Compound	Theory	Remark	Result
amorphous Al56Hf29La15 oxynitride with 13% N	r2SCAN+rVV10	a learned potential made the glass; this method failed its lab check; its conductivities tend to be low	600 K thermal conductivity by the Allen-Feldman (AF) method 1.01 W/(m K)
amorphous Ge34Si31Se35	r2SCAN+rVV10	a learned potential made the glass; this method failed its lab check; its conductivities tend to be low	600 K thermal conductivity by the Allen-Feldman (AF) method 0.247 W/(m K)
a-(ZnO)0.63(SnO2)0.283(In2O3)0.087	r2SCAN+rVV10	a learned potential made the glass; this method failed its lab check; its conductivities tend to be low	100 K thermal conductivity by the Allen-Feldman (AF) method 0.456 W/(m K); 150 K thermal conductivity by the Allen-Feldman (AF) method 0.590 W/(m K); 200 K thermal conductivity by the Allen-Feldman (AF) method 0.681 W/(m K); 250 K thermal conductivity by the Allen-Feldman (AF) method 0.744 W/(m K); 400 K thermal conductivity by the Allen-Feldman (AF) method 0.837 W/(m K); 500 K thermal conductivity by the Allen-Feldman (AF) method 0.865 W/(m K)
amorphous Ba37Zr32La31 oxide	r2SCAN+rVV10	a learned potential made the glass; this method failed its lab check; its conductivities tend to be low	600 K thermal conductivity by the Allen-Feldman (AF) method 0.688 W/(m K)
a-(ZnO)0.802(Ga2O3)0.156(In2O3)0.042	r2SCAN+rVV10	a learned potential made the glass; this method failed its lab check; its conductivities tend to be low	600 K thermal conductivity by the Allen-Feldman (AF) method 0.849 W/(m K)
amorphous Nb32Ba9Te59 oxide	r2SCAN+rVV10	a learned potential made the glass; this method failed its lab check; its conductivities tend to be low	600 K thermal conductivity by the Allen-Feldman (AF) method 0.622 W/(m K)
amorphous Si59Al31Ca10 oxide	r2SCAN+rVV10	a learned potential made the glass; this method failed its lab check; its conductivities tend to be low	100 K thermal conductivity by the Allen-Feldman (AF) method 0.425 W/(m K); 150 K thermal conductivity by the Allen-Feldman (AF) method 0.600 W/(m K); 200 K thermal conductivity by the Allen-Feldman (AF) method 0.723 W/(m K); 250 K thermal conductivity by the Allen-Feldman (AF) method 0.812 W/(m K); 400 K thermal conductivity by the Allen-Feldman (AF) method 0.967 W/(m K); 500 K thermal conductivity by the Allen-Feldman (AF) method 1.02 W/(m K)
a-(ZnO)0.883(Ga2O3)0.117	r2SCAN+rVV10	a learned potential made the glass; this method failed its lab check; its conductivities tend to be low	600 K thermal conductivity by the Allen-Feldman (AF) method 0.819 W/(m K)
a-(SiO2)0.74(La2O3)0.105(TiO2)0.155	r2SCAN+rVV10	a learned potential made the glass; this method failed its lab check; its conductivities tend to be low	600 K thermal conductivity by the Allen-Feldman (AF) method 0.841 W/(m K)
amorphous Hf57Ti23Mg20 oxide	r2SCAN+rVV10	a learned potential made the glass; this method failed its lab check; its conductivities tend to be low	600 K thermal conductivity by the Allen-Feldman (AF) method 1.04 W/(m K)
amorphous Hf88Mg12 oxide	r2SCAN+rVV10	a learned potential made the glass; this method failed its lab check; its conductivities tend to be low	100 K thermal conductivity by the Allen-Feldman (AF) method 0.401 W/(m K); 150 K thermal conductivity by the Allen-Feldman (AF) method 0.557 W/(m K); 200 K thermal conductivity by the Allen-Feldman (AF) method 0.677 W/(m K); 250 K thermal conductivity by the Allen-Feldman (AF) method 0.765 W/(m K); 400 K thermal conductivity by the Allen-Feldman (AF) method 0.908 W/(m K); 500 K thermal conductivity by the Allen-Feldman (AF) method 0.952 W/(m K)
a-(SiO2)0.83(P2O5)0.105(Li2O)0.064	r2SCAN+rVV10	a learned potential made the glass; this method failed its lab check; its conductivities tend to be low	600 K thermal conductivity by the Allen-Feldman (AF) method 1.00 W/(m K)
a-(Ta2O5)0.504(GeO2)0.361(BaO)0.135	r2SCAN+rVV10	a learned potential made the glass; this method failed its lab check; its conductivities tend to be low	600 K thermal conductivity by the Allen-Feldman (AF) method 0.719 W/(m K)
a-Si0.66Zr0.19La0.15O1.497N0.285	r2SCAN+rVV10	a learned potential made the glass; this method failed its lab check; its conductivities tend to be low	600 K thermal conductivity by the Allen-Feldman (AF) method 0.898 W/(m K)
a-Ge6Sb24Se70	r2SCAN+rVV10	a learned potential made the glass; this method failed its lab check; its conductivities tend to be low	600 K thermal conductivity by the Allen-Feldman (AF) method 0.148 W/(m K)
a-Si46Te54	r2SCAN+rVV10	a learned potential made the glass; this method failed its lab check; its conductivities tend to be low	100 K thermal conductivity by the Allen-Feldman (AF) method 0.120 W/(m K); 150 K thermal conductivity by the Allen-Feldman (AF) method 0.129 W/(m K); 200 K thermal conductivity by the Allen-Feldman (AF) method 0.135 W/(m K); 250 K thermal conductivity by the Allen-Feldman (AF) method 0.138 W/(m K); 400 K thermal conductivity by the Allen-Feldman (AF) method 0.141 W/(m K); 500 K thermal conductivity by the Allen-Feldman (AF) method 0.142 W/(m K)
a-Si29Te31Se40	r2SCAN+rVV10	a learned potential made the glass; this method failed its lab check; its conductivities tend to be low	100 K thermal conductivity by the Allen-Feldman (AF) method 0.104 W/(m K); 150 K thermal conductivity by the Allen-Feldman (AF) method 0.112 W/(m K); 200 K thermal conductivity by the Allen-Feldman (AF) method 0.117 W/(m K); 250 K thermal conductivity by the Allen-Feldman (AF) method 0.120 W/(m K); 400 K thermal conductivity by the Allen-Feldman (AF) method 0.124 W/(m K); 500 K thermal conductivity by the Allen-Feldman (AF) method 0.126 W/(m K)
amorphous Si71Al23B6 oxide	r2SCAN+rVV10	a learned potential made the glass; this method failed its lab check; its conductivities tend to be low	100 K thermal conductivity by the Allen-Feldman (AF) method 0.448 W/(m K); 150 K thermal conductivity by the Allen-Feldman (AF) method 0.627 W/(m K); 200 K thermal conductivity by the Allen-Feldman (AF) method 0.753 W/(m K); 250 K thermal conductivity by the Allen-Feldman (AF) method 0.844 W/(m K); 400 K thermal conductivity by the Allen-Feldman (AF) method 1.01 W/(m K); 500 K thermal conductivity by the Allen-Feldman (AF) method 1.07 W/(m K)
a-(Al2O3)0.549(Y2O3)0.133(ZrO2)0.23(La2O3)0.088	r2SCAN+rVV10	a learned potential made the glass; this method failed its lab check; its conductivities tend to be low	600 K thermal conductivity by the Allen-Feldman (AF) method 1.17 W/(m K)
a-Si23Sb5Te10S62	r2SCAN+rVV10	a learned potential made the glass; this method failed its lab check; its conductivities tend to be low	600 K thermal conductivity by the Allen-Feldman (AF) method 0.176 W/(m K)
a-(ZnO)0.864(In2O3)0.136	r2SCAN+rVV10	a learned potential made the glass; this method failed its lab check; its conductivities tend to be low	600 K thermal conductivity by the Allen-Feldman (AF) method 0.881 W/(m K)
a-(SnO2)0.558(ZnO)0.232(SiO2)0.158(In2O3)0.053	r2SCAN+rVV10	a learned potential made the glass; this method failed its lab check; its conductivities tend to be low	600 K thermal conductivity by the Allen-Feldman (AF) method 0.839 W/(m K)
a-(In2O3)0.626(ZnO)0.374	r2SCAN+rVV10	a learned potential made the glass; this method failed its lab check; its conductivities tend to be low	100 K thermal conductivity by the Allen-Feldman (AF) method 0.462 W/(m K); 150 K thermal conductivity by the Allen-Feldman (AF) method 0.599 W/(m K); 200 K thermal conductivity by the Allen-Feldman (AF) method 0.693 W/(m K); 250 K thermal conductivity by the Allen-Feldman (AF) method 0.755 W/(m K); 400 K thermal conductivity by the Allen-Feldman (AF) method 0.848 W/(m K); 500 K thermal conductivity by the Allen-Feldman (AF) method 0.875 W/(m K)
a-(TiO2)0.54(Ta2O5)0.241(Nb2O5)0.219	r2SCAN+rVV10	a learned potential made the glass; this method failed its lab check; its conductivities tend to be low	100 K thermal conductivity by the Allen-Feldman (AF) method 0.394 W/(m K); 150 K thermal conductivity by the Allen-Feldman (AF) method 0.548 W/(m K); 200 K thermal conductivity by the Allen-Feldman (AF) method 0.659 W/(m K); 250 K thermal conductivity by the Allen-Feldman (AF) method 0.741 W/(m K); 400 K thermal conductivity by the Allen-Feldman (AF) method 0.879 W/(m K); 500 K thermal conductivity by the Allen-Feldman (AF) method 0.925 W/(m K)